CdZnO₂ [R3m], N-for-O substitution (next to 3 Cd and 1 Zn), 1 in 16
functional: r2SCAN+rVV10
net spin magnetization integrated over the cell: 1.031 μB
max. atomic spin moment ms: 0.585 μB